Computed values

## C<sub>14</sub>H<sub>12</sub>F<sub>4</sub>At<sub>2</sub>N<sub>2</sub> (P2<sub>1</sub>/c)
optB88-vdW results
remark: doubtful
hole mass (harmonic mean over directions): 5.157 m_e

## TiPd<sub>7</sub> (Fm-3m), external pressure of 3 GPa
PBEsol results
volume: 14.4 Å³/atom